compound & symmetry & system & experimental value & functional & result \\
\hline
HS2O3Cl3 & P1, no. 1 & nonmagnetic calculation & - & r2SCAN+D4 & mass per unit volume 2.06 g/cm³ \\
Sr2ScReO6 & P21/c, no. 14 & - & - & r2SCAN meta-GGA & mass per unit volume 6.50 g/cm³; energy relative to the most stable decomposition products -28 meV atom⁻¹; E_coh per atom 6.17 eV atom⁻¹ \\
Co4NiPd & Amm2, no. 38 & - & - & r2SCAN meta-GGA & mass per unit volume 9.68 g/cm³; energy relative to the most stable decomposition products 60 meV atom⁻¹; E_coh per atom 4.57 eV atom⁻¹; D(E_F) 0.56 per eV per atom \\
SrBe(OH)4 & C2, no. 5 & - & - & r2SCAN+rVV10 & mass per unit volume 3.13 g/cm³; energy relative to the most stable decomposition products 27 meV atom⁻¹; E_coh per atom 4.58 eV atom⁻¹ \\
V3Sb2 & R-3m, no. 166 & - & density 7.27 g/cm³ (Fe3Sn2 type, X-ray density, X-ray diffraction) & DFT (PBEsol) & mass per unit volume 7.60 g/cm³; D(E_F) 1.06 per eV per atom \\
KVMoF6 & Pmmm, no. 47 & - & - & r2SCAN+U & mass per unit volume 3.53 g/cm³; energy relative to the most stable decomposition products 42 meV atom⁻¹ \\
Ba5PbGe2 & I4/mcm & - & - & r2SCAN meta-GGA & mass per unit volume 5.31 g/cm³; energy relative to the most stable decomposition products -5 meV atom⁻¹; E_coh per atom 3.30 eV atom⁻¹; D(E_F) 0.21 per eV per atom \\
O2-type LiCoO2 & - & - & LiCoO2 (layered, R-3m): density 5.1 g/cm³ (theoretical density) & r2SCAN+rVV10 & mass per unit volume 5.12 g/cm³; energy relative to the most stable decomposition products 22 meV atom⁻¹; E_coh per atom 4.85 eV atom⁻¹ \\